Calculated properties

TaLiO3 in No. 161, LiNbO3 structure, under uniaxial tensile stress along [2-1-13] / r²SCAN / bond distance r_Ta–O (bond with the largest elongation, ε_tensile = 10%) 2.497 Å